DFT results

* bare (111) face of copper, trimethylaluminium adsorbed on a full inhibitor layer of acetic acid (bound by AcOH → C2H3O2* + ½ H2; 6.7 per nm²), less one molecule per cell,, 1.48 nm² cell: r2SCAN+rVV10 (remark: the inhibitors move aside, over an unknown barrier) nearest-neighbour distance from the molecule's Al to inhibitor O 1.89 Å, elevation of the precursor's Al above the highest non-hydrogen atom of the undisturbed layer -0.4 Å, q_Bader of the adsorbed molecule 0.16 e
* bare (110) face of tungsten, isopropoxodimethylaluminium adsorbed on a full inhibitor layer of acetic acid (bound by AcOH → C2H3O2* + ½ H2; 7.4 per nm²), 1.48 nm² cell: r2SCAN+rVV10 nearest-neighbour distance from the molecule's Al to inhibitor O 1.90 Å, elevation of the precursor's Al above the highest non-hydrogen atom of the undisturbed layer 2.0 Å, q_Bader of the adsorbed molecule 0.01 e